Computed values

HfMo2Al4 (I4/mmm) | r²SCAN | modulus of rigidity (G): 89 GPa | Young's modulus E: 224 GPa
pyrite-type OsS2 (Pa-3) | r2SCAN+rVV10 | modulus of rigidity (G): 154 GPa | Young's modulus E: 373 GPa